Simulation summary

formula	space group	method	remark	result
trigonal CsK$_2$YNb$_2$O$_8$	P3m1, #156	r²SCAN	-	formation energy -2.81 eV/atom
hexagonal LaNi$_3$In$_2$	P6/mmm, #191	r²SCAN	-	net magnetic moment 0.00 μB/atom
(010)-oriented orthorhombic HoCoNi$_2$Be$_2$ surface	Cmmm, #65	r²SCAN	-	surface energy 2.22 J/m2
InGa$_3$N$_4$(010) [wurtzite (11-20)] on top of ZnAl$_2$Se$_4$(100)	-	r2SCAN+rVV10 with HSE06 band edges	-	valence offset (film less substrate) 2.05 eV; conduction offset (film less substrate) 1.01 eV
TiO$_2$(101) (I4$_1$/amd) with a PbTi$_3$O$_7$(100) overlayer	-	r2SCAN+rVV10	-	work of separation 0.893 J/m²; shortest distance across 1.89 Å; interface dipole -1.29 eV
(110)-oriented cubic Ti$_3$WO surface	Pm$\bar{3}$m, #221	r²SCAN	-	work function 3.17 eV
BaWO$_4$(001) on top of GaP(110)	-	r2SCAN+rVV10 with HSE06 band edges	-	valence offset (film less substrate) -3.90 eV; conduction offset (film less substrate) 0.104 eV
SnO$_2$(110) with a NiAl(110) overlayer, fit 2	-	r2SCAN+rVV10	-	shortest distance across 1.89 Å; interface dipole -1.18 eV
P63/mmc Ru(0001) on P-3m1 Ba3MgNb2O9(11-20)	-	r2SCAN+rVV10 with HSE06 band edges	this method failed a lab check: a barrier's change between two metals on one substrate	electron barrier 0.581 eV; hole barrier 3.68 eV
Fe(110) on HfGeO4(001) (scheelite structure)	-	r2SCAN+rVV10 with HSE06 band edges	-	electron barrier 1.92 eV
NaF(100) on top of YNiBi(100)	-	r2SCAN+rVV10 with HSE06 band edges	-	valence offset (film less substrate) -7.25 eV; conduction offset (film less substrate) 1.37 eV
PbS(100) on top of BaGeO$_3$(001)	-	r2SCAN+rVV10 with HSE06 band edges	-	valence offset (film less substrate) 3.24 eV; conduction offset (film less substrate) -1.82 eV